Simulation summary

With HSE06 with spin–orbit coupling, we obtain for holes in rhombohedral KLi6TaO6 (space group R-3m) a S (300 K, doping 1e+18 cm⁻³) of 584 μV K⁻¹, a S (300 K, doping 1e+19 cm⁻³) of 386 μV K⁻¹, a S (300 K, doping 1e+20 cm⁻³) of 197 μV K⁻¹ and a S (300 K, doping 1e+21 cm⁻³) of 82 μV K⁻¹. With r²SCAN, we obtain for rhombohedral KIn3Cr2O8(OH)6 (space group R-3m) a largest ωLO among the polar modes of 3623 1/cm. With r²SCAN, we obtain for BaZnSnF6 (space group P3) a conduction-band Fröhlich electron–phonon coupling constant of 5.76, a Fröhlich coupling constant α for holes of 11.8 and an average ħω_LO of 37 meV. With r²SCAN, we obtain for orthorhombic Ru3IrO8 (space group Immm) a ∂Pa/∂T at constant strain at room temperature of 2.9 MPa/K, a thermal pressure slope ∂Pth/∂T along b at room temperature of 3.5 MPa/K and a c-axis thermal pressure coefficient at room temperature of 3.7 MPa/K.